Calculated properties

1. B27 titanium monosilicide, dilute solid solution of sulfur: r2SCAN (remark: it replaces Si) heat of solution at saturation 1.93 eV, change of volume -1.4 Å³ per solute atom
2. (001) La2PdGa10 surface (I4/mmm), terminated by Ga over 2 Ga and Ga: r2SCAN work function 4.25 eV
3. bulk 2H-tungsten disulfide, interstitial B diffusion, singly negative: CCSD(T) embedded in RPA+ (remark: The program warned of gap_may_close; The region's orbitals weren't clearly set apart from the rest in both structures, so the two regions may not be alike; The program warned of embedding_orbital_count_uncertain and gap_may_close; this method missed its lab check) migration barrier (within the (0 0 1) plane) 1.34 eV
4. pyrochlore bismuth iridate, dilute solid solution of vanadium: r2SCAN (remark: it replaces Ir) heat of solution at saturation 1.02 eV, change of volume 1.8 Å³ per solute atom